Computed values

## baddeleyite (ZrO2), technetium incorporated on the zirconium sublattice, charge -1, spin 1, about C1 symmetry, nucleus: Zr with 7 O at 2.06 to 2.28 Å, 3.34 Å from the atom with the most spin
DD-PBE0 on HSE06 geometries results
remark: not checked against measurements
⁹¹Zr nuclear quadrupole coupling constant (NQCC): -27.7 MHz

## ordered Hf0.5Zr0.5O2 (Pc), fluorine–lanthanum complex (F(O)–La(Zr)), polar orthorhombic phase, Hf and Zr in alternate (001) planes, charge -1, spin 1/2, on the O site with 1 Hf and 2 Zr at a mean 2.11 Å, about C1 symmetry, nucleus: Zr with 6 O at 2.11 to 2.42 Å and 1 F at 2.17 Å, with the most spin
PBEsol on HSE06 geometries results
remark: not checked against measurements; this charge is never the stable one
⁹¹Zr nuclear quadrupole coupling constant (NQCC): 21.1 MHz